First-principles data

| compound | case | theory | remark | result |
|---|---|---|---|---|
| Si2Cl6* → SiCl2SiCl3* + Cl* on the Ni-terminated (100) surface of δ-Ni2Si (b < a < c setting) with 1.9 CH2CHCH2/nm² preadsorbed | lateral cell area: 1.05 nm² | optB88-vdW//rev-vdW-DF2 | the same calculation in rev-vdW-DF2 missed its lab check on clean surfaces' barriers; any barrier to entering the layer is left out; the saddle is mainly another motion than the bond's breaking | saddle-point energy with respect to the gaseous reactant -0.88 eV |
| reaction SiH3N(CH3)2* → N(CH3)2* + SiH3* on Si-terminated IrSi(011) (axes b < a < c) precovered with 3.8 N(CH3)2 per nm² | lateral cell area: 1.57 nm² | optB88-vdW//rev-vdW-DF2 | the same calculation in rev-vdW-DF2 missed its lab check on clean surfaces' barriers; the layer rearranges into a higher form than its reference, and a lower one may exist; any barrier to entering the layer is left out; only an estimate, as no saddle converged | saddle-point energy with respect to the gaseous reactant -0.20 eV |
| reaction Mo((CH3)3CN)2Cl2* → Mo((CH3)3CN)Cl2* + (CH3)3CN* on Mo(110) precovered with 5.7 CH3 per nm² | lateral cell area: 1.75 nm² | optB88-vdW//rev-vdW-DF2 | the same calculation in rev-vdW-DF2 missed its lab check on clean surfaces' barriers; the barrier may be too high, as the path starts above the reactants' lowest state | saddle-point energy with respect to the gaseous reactant -1.87 eV; TS energy shift, covered minus clean surface, gas-referenced 3.22 eV |
| reaction RhCp(CO)2* → Rh(cyclo[CCHCHCHCH])(CO)2* + H* on Rh(211) precovered with 1.7 (Cp) per nm² | lateral cell area: 1.78 nm² | RPBE//rev-vdW-DF2 | the layer rearranges into a higher form than its reference, and a lower one may exist; the search may have missed a lower arrangement of the layer; the barrier may be too low, as DFT didn't follow the whole path; DFT didn't follow the whole path; the saddle is mainly another motion than the bond's breaking | saddle-point energy with respect to the gaseous reactant -0.49 eV |
| reaction Ru(cymene)(chd)* → Ru(cymene)* + chd* on Ru(10-15) precovered with 5.9 NH per nm² | 1.69 nm² cell, chd: 1,3-cyclohexadiene, cymene: p-cymene | r2SCAN+rVV10//rev-vdW-DF2 | the same calculation in rev-vdW-DF2 missed its lab check on clean surfaces' barriers; the layer rearranges into a higher form than its reference, and a lower one may exist; the search may have missed a lower arrangement of the layer | saddle-point energy with respect to the gaseous reactant -2.60 eV; TS energy shift, covered minus clean surface, gas-referenced 3.26 eV |
| reaction Ni(acac)2* → Ni(acac)* + acac* on Al/Ni-terminated NiAl(110) precovered with 21.9 Ni per nm² | 1.64 nm² cell, acac: acetylacetonate | r2SCAN+rVV10//rev-vdW-DF2 | the same calculation in rev-vdW-DF2 missed its lab check on clean surfaces' barriers; may include the slab's own magnetism; only an estimate, as no saddle converged | saddle-point energy with respect to the gaseous reactant -3.04 eV |
| the reaction HCOOH* → HCOO* + H* on Ir(211) precovered with 1.6 (EtCp) per nm² | 1.82 nm² cell | rev-vdW-DF2 | this method missed its lab check on clean surfaces' barriers; any barrier to entering the layer is left out | saddle-point energy with respect to the gaseous reactant -0.98 eV |
| splitting of surface-bound Si2Cl6 into surface-bound SiCl2SiCl3 and Cl on the Co/Si-terminated (100) face of CoSi already carrying 3.4 CO adsorbates per square nanometer | lateral cell area: 1.17 nm² | optB88-vdW//rev-vdW-DF2 | the same calculation in rev-vdW-DF2 missed its lab check on clean surfaces' barriers; any barrier to entering the layer is left out | saddle-point energy with respect to the gaseous reactant -1.14 eV |
| SiH2I2* → SiH2I* + I* on the Si-terminated tetragonal MoSi2(112) surface with 9.7 CO/nm² preadsorbed | lateral cell area: 1.24 nm² | r2SCAN+rVV10//rev-vdW-DF2 | the same calculation in rev-vdW-DF2 missed its lab check on clean surfaces' barriers; the layer has a lower arrangement that the search missed; the barrier may be too high, as the path starts above the reactants' lowest state; the surface itself rearranges; counts from the reactant's rearranged layer; the top may be too high, as its layer is in a higher form than the reactant's; may include a further rebuilding of the surface | saddle-point energy with respect to the gaseous reactant 1.57 eV |
| reaction Pt(CH3)3(Cp)* → Pt(cyclo[CCHCHCHCH])(CH3)3* + H* on Si-terminated PtSi(011) (axes b < a < c) precovered with 5.7 I per nm² | lateral cell area: 1.58 nm² | RPBE//rev-vdW-DF2 | the layer rearranges into a higher form than its reference, and a lower one may exist | saddle-point energy with respect to the gaseous reactant 3.66 eV |
| reaction TiCpCl3* → Ti(cyclo[CCHCHCHCH])Cl3* + H* on Si-terminated C54-TiSi2(111) precovered with 17.6 Ti per nm² | lateral cell area: 1.36 nm² | RPBE//rev-vdW-DF2 | only an estimate, as no saddle converged; further bonds break past the saddle | saddle-point energy with respect to the gaseous reactant -2.11 eV |
| reaction CO* → C* + O* on Si-terminated NbSi2(10-12) precovered with 11.7 O per nm² | lateral cell area: 1.53 nm² | r2SCAN+rVV10//rev-vdW-DF2 | the same calculation in rev-vdW-DF2 missed its lab check on clean surfaces' barriers; the layer has a lower arrangement that the search missed; the surface itself rearranges; may include a further rebuilding of the surface; any barrier to entering the layer is left out | saddle-point energy with respect to the gaseous reactant -1.32 eV |
| the reaction RhCl3* → RhCl2* + Cl* on Al/Rh-terminated RhAl(110) precovered with 7.9 CH3 per nm² | 1.01 nm² cell | rev-vdW-DF2 | this method missed its lab check on clean surfaces' barriers; any barrier to entering the layer is left out | saddle-point energy with respect to the gaseous reactant -1.51 eV |
| MoBr4(ads) → MoBr3(ads) + Br(ads) on Mo3Si(110) (Si termination, Si precoverage 8.9 nm⁻²) | lateral cell area: 1.35 nm² | r2SCAN+rVV10//rev-vdW-DF2 | the same calculation in rev-vdW-DF2 missed its lab check on clean surfaces' barriers; the saddle has no imaginary mode on a rigid slab | saddle-point energy with respect to the gaseous reactant -2.58 eV |
| the reaction cyclo[C(CH3)(SiI3)CHCHCHCH]* → (MeCp)* + SiI3* on Si-terminated HfSi(210) (axes b < c < a) | - | rev-vdW-DF2 | this method missed its lab check; it probably has a faster way to split; further bonds break past the saddle | saddle-point energy with respect to the gaseous reactant -1.98 eV |
| W(CH3)6* → W(CH2)(CH3)5* + H* on the Si-terminated tetragonal WSi2(112) surface with 3.2 N(CH3)2/nm² preadsorbed | lateral cell area: 1.24 nm² | RPBE//rev-vdW-DF2 | - | saddle-point energy with respect to the gaseous reactant 2.09 eV |
| reaction SiH3CH3* → SiH2CH3* + H* on Si-terminated CoSi2(111) precovered with 3.6 CO per nm² | lateral cell area: 1.12 nm² | RPBE//rev-vdW-DF2 | any barrier to entering the layer is left out | saddle-point energy with respect to the gaseous reactant 0.89 eV |
| reaction ScCp2Cl* → ScCp2* + Cl* on Al/Sc-terminated Al3Sc(111) precovered with 10.3 H per nm² | lateral cell area: 2.03 nm² | RPBE//rev-vdW-DF2 | any barrier to entering the layer is left out | saddle-point energy with respect to the gaseous reactant 0.92 eV |
| reaction Al(iPr-amd)(C2H5)2* → Al(iPr-amd)(C2H5)* + C2H5* on Al/Cu-terminated θ-CuAl2(101) | iPr-amd: N,N'-diisopropylacetamidinate | RPBE//rev-vdW-DF2 | - | saddle-point energy with respect to the gaseous reactant 1.47 eV |
| the reaction Al(CH3)2Cl* → Al(CH3)Cl* + CH3* on Al/Ir-terminated IrAl(110) precovered with 3.9 Al per nm² | 1.02 nm² cell | rev-vdW-DF2 | this method missed its lab check on clean surfaces' barriers; the saddle is mainly another motion than the bond's breaking; further bonds break past the saddle | saddle-point energy with respect to the gaseous reactant -1.16 eV |